Calculated properties

Formula; Case; Theory; Remark; In-plane stress along the cell's 6.89 Å edge (of the equally strained bulk crystal, positive if tensile) [GPa]; In-plane stress perpendicular to the cell's 6.89 Å edge (of the equally strained bulk crystal, positive if tensile) [GPa]; In-plane shear stress magnitude along the cell's 6.89 Å edge (of the equally strained bulk crystal) [GPa]
a free-standing (111) film of 5 cation layers cut from polar orthorhombic (Pca21) HfO2; polar axis c, at -3% biaxial strain, bare, faces named by its polarization as cut; r2SCAN+rVV10; not checked against measurements; -13.88; -15.97; 1.22